Computed values

HfSSe (space group C2/m), sheet, 3 layers by r2SCAN meta-GGA -> calculated E_g (direct) 0.843 eV